Simulation summary

Compound	Space group	Theory	Excess enthalpy over a mechanical mixture of Cmmm Mn2AlB2 and Cmmm Cr2AlB2 [meV/atom]	Hill-averaged Poisson ratio	Polycrystalline longitudinal sound velocity [km/s]	Transverse elastic wave velocity in the polycrystal [km/s]	Debye temperature Θ_D from the average sound velocity [K]
Mn3CrAl2B4	Cm	PBEsol	0.629	0.211	9.020	5.462	866.9